Calculated properties

Within r²SCAN ΔSCF on r²SCAN+rVV10 geometries, a C atom (bonded to 3 H and O; one of 3 alike) of intact adsorbed SiPh(OMe)3 on surface-hydroxylated m-HfO2(-111) (2.3 OH_t and 2.3 OH_br per nm²) (adsorption density 0.76 nm⁻²) (remark: not checked against measurements) is found to have a core-level C 1s binding-energy shift (relative to C bonded to 3 H and O in gaseous SiPh(OMe)3) of -0.93 eV, an initial-state part of the C 1s shift (relative to C bonded to 3 H and O in gaseous SiPh(OMe)3) of 0.33 eV and a final-state (screening) part of the C 1s shift (relative to C bonded to 3 H and O in gaseous SiPh(OMe)3) of -1.26 eV.

Within r²SCAN ΔSCF on r²SCAN+rVV10 geometries, a C atom (bonded to H, 2 C and Pt) of intact adsorbed Pt(MeCp)Me3 on bare NiSi(010), in the setting Pnma, whose b is the shortest axis (coverage 0.89 per nm²) (remark: not checked against measurements; the thin slab distorts; the surface is metastable, as it has a lower form; partly dissociated, with a bond stretched by over 18%; at best metastable, as a reacted form is lower) is found to have a core-level C 1s binding-energy shift (relative to C bonded to H, 2 C and Pt in gaseous Pt(MeCp)Me3, 1.41, 1.43 and 2.33 Å from its heavy neighbours, after adding the adsorbate-free surface's work function) of -1.25 eV, an initial-state part of the C 1s shift (relative to C bonded to H, 2 C and Pt in gaseous Pt(MeCp)Me3, 1.41, 1.43 and 2.33 Å from its heavy neighbours, after adding the adsorbate-free surface's work function) of 0.90 eV and a final-state (screening) part of the C 1s shift (relative to C bonded to H, 2 C and Pt in gaseous Pt(MeCp)Me3, 1.41, 1.43 and 2.33 Å from its heavy neighbours, after adding the adsorbate-free surface's work function) of -2.15 eV.

Within r²SCAN ΔSCF on r²SCAN+rVV10 geometries, a C atom (bonded to 3 H and C) of intact adsorbed EtSH on hydroxylated anatase TiO2(001) surface (4.7 terminal OH/nm²) (adsorption density 0.78 nm⁻²) (remark: not checked against measurements; the real surface's full reconstruction is left out) is found to have a C 1s binding energy shift relative to C bonded to 3 H and C in gas-phase ethanethiol of -0.56 eV, an initial-state part of the C 1s shift (relative to C bonded to 3 H and C in gaseous EtSH) of 0.55 eV and a final-state (screening) part of the C 1s shift (relative to C bonded to 3 H and C in gaseous EtSH) of -1.11 eV.

Within HSE06 ΔSCF on r²SCAN+rVV10 geometries, a C atom (bonded to H, 2 C and Hf; one of 10 alike) of intact adsorbed HfCp2Cl2 on amorphous Al2O3 with 7.2 OH groups/nm² (adsorption density 0.90 nm⁻²) (remark: not checked against measurements; one small patch, and a learned potential made the glass; the surface is metastable, as it has a lower form) is found to have a core-level C 1s binding-energy shift (relative to C bonded to H, 2 C and Hf in gaseous HfCp2Cl2) of -0.87 eV.

Within HSE06 ΔSCF on r²SCAN+rVV10 geometries, a C atom (in CH3; bonded to 3 H, and to Si of the surface; one of 2 alike) of reacted InMe3 (split into CH3In (on Ge) and 2 × CH3 (on Si)) on H-terminated Si0.5Ge0.5(100)-(2×1) (one H per dimer atom) (adsorption density 0.82 nm⁻²) (remark: not checked against measurements; one random arrangement of the alloy; other products may be lower) is found to have a chemical shift ΔEb of the C 1s core level relative to C with 3 H and one In as bonded neighbours in an isolated In(CH3)3 molecule of -0.35 eV.

Within HSE06 ΔSCF on r²SCAN+rVV10 geometries, a C atom (in C8H11O2Si; bonded to 2 C and Si) of the adsorbed product of the step O-H* + SiPh(OMe)3 → O-SiPh(OMe)2* + MeOH on α-cristobalite SiO2(101) with 4.9 Q³ silanols/nm² (adsorption density 0.61 nm⁻²) (remark: not checked against measurements; the product may have lower forms) is found to have a core-level C 1s binding-energy shift (relative to C bonded to 2 C and Si in gaseous SiPh(OMe)3) of 0.30 eV.

A C atom (bonded to H, 2 C and Ru, and to 3 Ru of the surface) of intact adsorbed Ru(EtCp)2 on pristine Ru(0001) (adsorption density 0.99 nm⁻²) was studied in RPBE ΔSCF on r²SCAN+rVV10 geometries (remark: not checked against measurements; at best metastable, as a reacted form is lower), where its C 1s chemical shift ΔEb against C with H, 2 C and Ru neighbours (the heavy ones at 1.43, 1.43 and 2.18 Å) in Ru(EtCp)2 vapour, corrected by adding the work function of the adsorbate-free substrate equals 0.69 eV.

A C atom (bonded to 3 H and N; one of 8 alike) of intact adsorbed Sn(NMe2)4 on pristine Ir(111) (adsorption density 0.98 nm⁻²) was studied in r²SCAN ΔSCF on r²SCAN+rVV10 geometries (remark: not checked against measurements; partly dissociated, with a bond stretched by over 18%; at best metastable, as a reacted form is lower; a charge-transfer final state, so the main line may lie higher), where its work-function-corrected C 1s binding energy shift (adsorbate-free surface Φ added) from C bonded to 3 H and N in tetrakis(dimethylamido)tin(IV) vapour equals -0.40 eV and its final-state (screening) part of the C 1s shift (relative to C bonded to 3 H and N in gaseous Sn(NMe2)4, after adding the adsorbate-free surface's work function) equals -1.64 eV.

Within PBEsol ΔSCF on r²SCAN+rVV10 geometries, a C atom (in C2H3O2; bonded to 3 H and C) of reacted acetic acid (split into C2H3O2 (on In) and H (on O)) on bare (111) surface of cubic bixbyite In2O3 (adsorption density 0.56 nm⁻²) (remark: not checked against measurements; other products may be lower) is found to have a chemical shift ΔEb of the carbon 1s binding energy relative to carbon bonded to 3 hydrogen atoms and to carbon in AcOH vapour of -0.89 eV.

A C atom (bonded to 3 H and C) of intact adsorbed EtOH on clean (110)-oriented InP surface (adsorption density 0.68 nm⁻²) was studied in PBEsol ΔSCF on r²SCAN+rVV10 geometries (remark: not checked against measurements), where its core-level C 1s binding-energy shift (relative to C bonded to 3 H and C in gaseous EtOH) equals -0.57 eV.

Within r²SCAN ΔSCF on r²SCAN+rVV10 geometries, a C atom (bonded to 3 H and Si; one of 3 alike) of intact adsorbed SiMe3(OMe) on clean (110)-oriented RuAl surface (adsorption density 1.00 nm⁻²) (remark: not checked against measurements; at best metastable, as a reacted form is lower; the hole is probably overscreened in this small cell; a charge-transfer final state, so the main line may lie higher) is found to have a core-level C 1s binding-energy shift (relative to C bonded to 3 H and Si in gaseous SiMe3(OMe), after adding the adsorbate-free surface's work function) of 0.28 eV and a final-state (screening) part of the C 1s shift (relative to C bonded to 3 H and Si in gaseous SiMe3(OMe), after adding the adsorbate-free surface's work function) of -1.14 eV.

A C atom (in C5H7O2; bonded to H and 2 C) of reacted acetylacetone (enol) (split into C5H7O2 (on Ga) and H (on N)) on bare GaN(10-10) (coverage 1.01 per nm²) was studied in r²SCAN ΔSCF on r²SCAN+rVV10 geometries (remark: not checked against measurements; other products may be lower), where its C 1s core-level shift with respect to the C bound to H and 2 C atoms in gaseous Hacac equals -0.92 eV, its initial-state part of the C 1s shift (relative to C bonded to H and 2 C in gaseous Hacac) equals 0.50 eV and its final-state (screening) part of the C 1s shift (relative to C bonded to H and 2 C in gaseous Hacac) equals -1.42 eV.

Within PBEsol ΔSCF on r²SCAN+rVV10 geometries, a C atom (in C4H10AlO; bonded to 3 H and C; one of 2 alike) of reacted AlMe2(OiPr) (split into C4H10AlO (on Rh) and CH3 (on Rh)) on pristine Rh(111) (adsorption density 1.01 nm⁻²) (remark: not checked against measurements; other products may be lower) is found to have a core-level C 1s binding-energy shift (relative to C bonded to 3 H and C in gaseous AlMe2(OiPr), after adding the adsorbate-free surface's work function) of -0.83 eV.

A C atom (bonded to 3 H and C; one of 2 alike) of intact adsorbed 3-hexyne on pristine W(110) (adsorption density 0.88 nm⁻²) was studied in r²SCAN ΔSCF on r²SCAN+rVV10 geometries (remark: not checked against measurements), where its core-level C 1s binding-energy shift (relative to C bonded to 3 H and C in gaseous hexyne, after adding the adsorbate-free surface's work function) equals -0.86 eV, its initial-state part of the C 1s shift (relative to C bonded to 3 H and C in gaseous hexyne, after adding the adsorbate-free surface's work function) equals 1.12 eV and its final-state (screening) part of the C 1s shift (relative to C bonded to 3 H and C in gaseous hexyne, after adding the adsorbate-free surface's work function) equals -1.98 eV.

Within HSE06 ΔSCF on r²SCAN+rVV10 geometries, a C atom (in C4H12NSi; bonded to 3 H and C; one of 3 alike) of the adsorbed product of the step N-H* + SiH2(NHtBu)2 → N-SiH2(NHtBu)* + tBuNH2 on β-Si3N4(0001) (6.0 NH2/nm², 6.0 NH/nm²) (adsorption density 0.67 nm⁻²) (remark: not checked against measurements; the product may have lower forms) is found to have a core-level C 1s binding-energy shift (relative to C bonded to 3 H and C in gaseous SiH2(NHtBu)2) of -0.86 eV.

Within r²SCAN ΔSCF on r²SCAN+rVV10 geometries, a C atom (in C6H18HfN3; bonded to 3 H and N; one of 6 alike) of the adsorbed product of the step O-H* + Hf(NMe2)4 → O-Hf(NMe2)3* + HNMe2 on 4H-SiC(0001) with each outermost Si capped by one OH (adsorption density 1.02 nm⁻²) (remark: not checked against measurements; an idealized termination; the product may have lower forms) is found to have a C 1s core-level shift with respect to C bound to 3 H and N in gas-phase Hf(NMe2)4 of -0.99 eV, an initial-state (IS) shift of the C 1s core-electron binding energy from that of C attached to 3 H and N in gaseous Hf[N(CH₃)₂]₄ of 0.04 eV and a ΔBE_final-state(C 1s) vs. C bonded to 3 H and N in Hf(NMe2)4(g) of -1.03 eV.